At the rev-vdW-DF2 level, an ordered monolayer of the thiol C6H5F9S (R-SH → RS* + ½ H2, R = 1H,1H,2H,2H-perfluorohexyl) on clean TiN(100) surface (coverage 3.2 molecules nm⁻², 2 per surface cell) shows a number of gauche bonds in the tails of 0 per cell, a mean number of bonds to the surface of 2 per molecule and a mean bond length from the molecule's S to the surface's Ti of 2.63 Å.